Q: What does LDA give for Ag2MgSiTe4 (I-42m)?
A: The electron effective mass is 0.07 mₑ.

Q: What does PBEsol give for Cu3Ga3O4S2 (P-1)?
A: The electron effective mass is 0.32 mₑ.

Task: estimate the r2SCAN result for Bi3In3Se4Te2 (P1).
Answer: electron effective mass 0.51 mₑ

Q: What does HSE06+D3(BJ) give for the aluminum gallium selenide AlGa2Se3 (P-1) (remark: doubtful)?
A: The electron effective mass is 0.39 mₑ.

Q: What does r2SCAN give for Cd4S4TeZn (C2)?
A: The electron effective mass is 0.14 mₑ.

Q: What does r²SCAN+D3(BJ)-ATM give for the barium strontium oxide Ba5SrO6 (C2/m) (remark: doubtful)?
A: The electron effective mass is 0.51 mₑ.

Q: What does PBEsol give for O7P2Sr2 (C2/m)?
A: The electron effective mass is 0.49 mₑ.

Q: What does PBEsol+SOC give for the lanthanum cobalt aluminum oxide La2CoAlO6 (R-3)?
A: The electron effective mass is 1.46 mₑ.

Task: estimate the r2SCAN result for the lead tantalum vanadium oxide PbTa2V2O11 (R-3m).
Answer: electron effective mass 1.04 mₑ

Task: estimate the BEEF-vdW result for an isolated sheet of hafnium zirconium tin sulfide Hf2ZrSnS8 (C2/m) (3 layers).
Answer: electron effective mass 0.39 mₑ

Task: estimate the r2SCAN result for Tl2PtCl5Br (I4mm).
Answer: electron effective mass 0.62 mₑ

Task: estimate the PBEsol result for chalcostibite CuSbS2 (Pnma).
Answer: electron effective mass 0.73 mₑ

Task: estimate the WC result for Br2CsH (I4/mcm).
Answer: electron effective mass 0.33 mₑ

Task: estimate the AM05 result for the lithium tantalum oxide Li3TaO4 (I-43m).
Answer: electron effective mass 1.29 mₑ

Task: estimate the PBEsol result for the cadmium strontium calcium oxide CdSr3CaO5 (Cm).
Answer: electron effective mass 0.37 mₑ

Task: estimate the r2SCAN result for the gold cobalt sulfide AuCoS2 (R-3m).
Answer: electron effective mass 0.50 mₑ

Q: What does TASK give for Ir4S3Sb4Te (R3) (remark: doubtful)?
A: The electron effective mass is 0.63 mₑ.

Q: What does PBEsol give for the barium tantalum oxide BaTa2O6 (P-31m) (remark: doubtful)?
A: The electron effective mass is 1.90 mₑ.

Q: What does revTPSS give for the rubidium lithium iridium hydride Rb2LiIrH6 (P-3m1)?
A: The electron effective mass is 1.08 mₑ.

Task: estimate the rVV10 result for an isolated sheet of BrRhTe (P21/m) (4 layers) (remark: doubtful: the gap is so narrow that the bands may be inverted).
Answer: electron effective mass 0.29 mₑ

Task: estimate the HISS result for the tantalum tungsten oxide Ta2W2O11 (R-3m).
Answer: electron effective mass 0.70 mₑ

Q: What does r²SCAN+rVV10 give for an isolated sheet of indium gallium selenide In3GaSe4 (Cm) (2 layers)?
A: The electron effective mass is 0.17 mₑ.

Q: What does PBEsol give for GeO6SnZn2 (R3)?
A: The electron effective mass is 0.20 mₑ.

Task: estimate the optB88-vdW result for Mo4S6TeSe (P1).
Answer: electron effective mass 0.69 mₑ

Q: What does optB88-vdW give for the lithium barium zirconium sulfide Li2Ba2ZrS5 (C2/m)?
A: The electron effective mass is 0.53 mₑ.

Q: What does LDA give for a sheet of InPbClI2 (Cmcm) (2 layers)?
A: The electron effective mass is 0.51 mₑ.

Task: estimate the PBEsol result for O7Sb2Si2 (C2/m) (remark: doubtful: it relaxed to a cell whose proportions differ from the given one's by over 8%).
Answer: electron effective mass 0.67 mₑ

Q: What does LDA+U+SOC give for an isolated sheet of F2MnO6S2 (P-3) (1 layer)?
A: The electron effective mass is 0.66 mₑ.

Task: estimate the r²SCAN+rVV10 result for ReSeTe (F-43m).
Answer: electron effective mass 0.47 mₑ

Task: estimate the r²SCAN+D3(BJ) result for an isolated sheet of tungsten molybdenum sulfide WMoS4 (Pc) (2 layers).
Answer: electron effective mass 0.40 mₑ

Q: What does PBEsol give for BrCu2Ga4IS6 (P1) (remark: doubtful: it relaxed to a cell whose proportions differ from the given one's by over 8%)?
A: The electron effective mass is 0.20 mₑ.

Task: estimate the mBEEF result for the francium lutetium selenide FrLuSe2 (R-3m).
Answer: electron effective mass 0.46 mₑ